Simulation summary

BaCa₃N₄Zn₂ in Amm2, orthorhombic | LDA | energy of mixing from Ca2ZnN2 and Ba2ZnN2 in the I4/mmm structure: 98.90 meV/atom